| Compound | Space group | Functional | Result |
|---|---|---|---|
| Gd<sub>3</sub>CoGe<sub>2</sub> | Pnma, orthorhombic | PBE+U | highest spin moment of any atom 6.990 μ_B |
| Cr<sub>2</sub>AlTaSe<sub>6</sub> | R3, rhombohedral | PBE | D(E) averaged from about 0.2 eV below to about 0.2 eV above E<sub>F</sub> 0.382 states/eV per atom; DOS spin polarization near E<sub>F</sub> -2.63 %; highest spin moment of any atom 3.160 μ_B |